First-principles data

CoPt₄ intermetallic (I4/mmm, no. 139), neutral platinum vacancy (V_{Pt}) (next to 12 Pt), Co-rich case, periodic cell with 25 atoms / LDA (remark: doubtful: it includes the strain energy of another functional's geometry) / ΔEf: 1.44 eV
Pb₆STe₅ (P1̄, no. 2), neutral copper interstitial (Cuᵢ), 24-atom cell, chemical potentials of the pure elements / PBEsol / ΔEf: 0.98 eV